Calculated properties

PBEsol run on Sr2Cu3O5 (Cmmm), strontium-site rubidium, on 1 of 8 sublattice sites finished: electronic density of states near the Fermi level (within about 0.4 eV) = 0.288 states/eV per atom
LAK run on AgAlSiO4 (I-4), aluminum-site tin, on 1 of 5 sublattice sites finished: calculated maximum bandgap in the neighbourhood of the Fermi energy = 1.661 eV, calculated E_gap (HOMO-LUMO) = 0.000 eV
r2SCAN+rVV10 run on TiAl3-type VPt3, platinum-site gold (site 1 of 2), on 1 of 24 sublattice sites finished: energy of substitution = 0.48 eV
rev-vdW-DF2 run on beryllium dihydride (BeH2) (I-42d), neutral hydrogen vacancy, 48-atom supercell, Be-rich conditions (remark: doubtful: it includes the strain energy of another functional's geometry) finished: E_f = 1.65 eV
GW (G0W0@r2SCAN) run on YWN3 (Ama2) finished: calculated lowest direct band-gap energy E_dir = 2.820 eV
PET-OMAD-S (machine-learned potential) run on Nb3Te2 (I4/mmm), neutral niobium vacancy (9-fold site), 25-atom supercell, Te-rich conditions (remark: doubtful: it includes the strain energy of another functional's geometry) finished: E_f = 1.48 eV
HSE06 run on (10-10)-oriented Sc3IrRh2Sn3 surface (P-62m), 6.4 Å thick layer finished: work function Φ = 3.99 eV
PBEsol run on Pd2As (Cc), neutral antisite palladium on the arsenic sublattice (8-fold site), 36-atom host supercell finished: electronic density of states near the Fermi level (within about 0.4 eV) = 0.455 states/eV per atom
rMS-RPBEl run on TiTa2Ru4Al (R-3m) (remark: doubtful: it includes the strain energy of another functional's geometry) finished: enthalpy of formation = -0.68 eV atom⁻¹
r²SCAN run on (100)-oriented La5NiTe2 surface (Pbam), 8.1 Å thick layer finished: surface formation energy = 0.66 J/m²
PBEsol run on Cr4Sn (I4/m) finished: volume = 12.8 Å³/atom
PBEsol run on Ti2Al5 (P-1), neutral aluminum vacancy (site 1 of 3), 28-atom host supercell finished: electronic density of states near the Fermi level (within about 0.4 eV) = 0.668 states/eV per atom
PBEsol run on Rb2NaAs (P63/mmc) finished: enthalpy of formation = -0.33 eV atom⁻¹
PBEsol run on (10-10)-oriented HfCu2Al surface (P63/mmc), 10.8 Å thick layer finished: surface formation energy = 2.53 J/m²
HSE12 run on TiTa2NbC4 (P4/mmm), neutral Ti-on-Ta antisite, 32-atom cell finished: electronic density of states near the Fermi level (within about 0.4 eV) = 0.239 states/eV per atom
r²SCAN run on (110)-oriented TiTaFeCo surface (F-43m), 6.3 Å thick layer (remark: doubtful) finished: surface formation energy = 2.56 J/m²
HSE06 run on (001)-oriented Sc2Zr2N3 surface (C2/m), 16.3 Å thick layer finished: calculated bandgap energy = 0.00 eV
r2SCAN+rVV10 run on (110)-oriented Ti2CrIr surface (Fm-3m), 6.4 Å thick layer finished: magnetic moment per atom = 0.64 μB/atom
HSE06 run on mercury(II) telluride (HgTe) (P3221) finished: calculated maximum bandgap in the neighbourhood of the Fermi energy = 1.270 eV, calculated E_gap (HOMO-LUMO) = 1.270 eV [expt.: HgTe (F-43m): band gap 0.0 eV (300 K)]
HSE06 run on Cu4Sn3SiP8 (C2) (remark: doubtful: it includes the strain energy of another functional's geometry) finished: enthalpy of formation = 0.01 eV atom⁻¹
r²SCAN run on (010)-oriented Cd4SSe3 surface (C2/m), 3.9 Å thick layer finished: VBM depth below vacuum = 5.49 eV
vdW-DF run on La3Cr2N6 (I4/mmm) (remark: doubtful) finished: magnetic moment per atom = 0.19 μB/atom
HSE06 run on Ba2CaAl2P4 (C2/m), Sr substituting for Ba, 25% Sr finished: calculated maximum bandgap in the neighbourhood of the Fermi energy = 1.053 eV, calculated E_gap (HOMO-LUMO) = 1.053 eV
WC run on CaMg4Sn3 (P4/mmm), magnesium-site cadmium, with 25% cadmium finished: electronic density of states near the Fermi level (within about 0.4 eV) = 0.315 states/eV per atom